Calculated properties

| Formula | Case | Functional | Remark | Result |
|---|---|---|---|---|
| N dangling bond (backed by two Si) near the interface of SiO2 on Si3N4 (model 2) | 1.2 Å into the amorphous Si3N4 from interface 2 | r2SCAN | one site in one model; shallow levels aren't counted | equilibrium trap charge state with E_F at E_v of a-Si3N4 0.00 e; stable charge state at the CBM of amorphous Si3N4 -1 e |
| isolated neutral Al–Al diatomic system | lowest electronic state found, head-on collision, by centre-of-mass energy | scalar-relativistic Hartree-Fock | not checked against measurements | apsis of the collision at 1 eV 1.971 Å; apsis of the collision at 3 eV 1.795 Å; apsis of the collision at 10 eV 1.503 Å; apsis of the collision at 30 eV 1.147 Å; apsis of the collision at 100 eV 0.816 Å; apsis of the collision at 300 eV 0.596 Å |
| reaction Hf(N(CH3)2)3(NH2)* → Hf(N(CH3)2)2(NH2)* + N(CH3)2* on Hf/N-terminated HfN(100) | - | optB88-vdW//rev-vdW-DF2 | this method puts whole depositions too far uphill; the program warned about an electronic state | energy of reaction with all species adsorbed separately 0.63 eV |
| P42/nmc-phase HfO2 whose cation sites are 12.5% La and whose O sites are 3.12% vacant, the vacancies compensating the dopant | clamped to the polar phase's (001) plane at -2% biaxial strain, in its own lowest orientation, one quasi-random Hf28La4O62 cell | PBEsol | not checked against measurements; the tetragonal cell is distorted, and is tetragonal only on average | min(a_pc, b_pc, c_pc) 4.989 Å; intermediate pseudocubic lattice parameter 5.156 Å; longest pseudocubic lattice parameter 5.242 Å |
| reaction RuI* → Ru* + I* on Ru/Si-terminated CsCl-type RuSi(110) | - | harmonic transition-state theory on r²SCAN+rVV10//rev-vdW-DF2 | the same calculation in rev-vdW-DF2 missed its lab check on barriers | log₁₀ of the forward rate constant k_f (s⁻¹) at 200 °C 6.8; log₁₀ of the forward rate constant k_f (s⁻¹) at 300 °C 7.8; log₁₀ of the forward rate constant k_f (s⁻¹) at 400 °C 8.5; log10 of the backward rate constant in site⁻¹ s⁻¹ at 300 °C and unit coverages 10.7 |
| electron-impact cracking of AlH2(AsH3) gas to AlH(AsH3)⁺ + H + 2e⁻ | - | PBE0-D3(BJ)//ωB97X-D3(BJ) | not checked against measurements | thermochemical onset at 0 K 9.28 eV |
| lone Fe atom on a free-standing graphene membrane with a divacancy, 4 of its perimeter carbon atoms being replaced by O | - | r²SCAN+rVV10 | this method missed its lab check; a lower path may be missing | saddle-point energy for permeation relative to the free atom -0.41 eV; saddle-point energy for Fe permeation through the sheet, relative to bulk Fe 4.48 eV; saddle-point energy for permeation through the sheet, relative to an adatom on the pristine sheet 0.26 eV |
| TiB2(0001)/w-GaN(0001)/TiB2(0001) junction in short circuit with B termination of both electrodes | 8 cation planes thick, AlB2-type TiB2 strained to fit the film, abrupt single-domain model | PBEsol on r²SCAN+rVV10 geometries | not checked against measurements; the electrode is strained by up to 5.2%; carriers spilled into the film in r2SCAN+rVV10, so barriers and fields reflect a pinned band edge, not the interface | out-of-plane electric field E_z inside the film (negative if antiparallel to P) 7.3 MV/cm |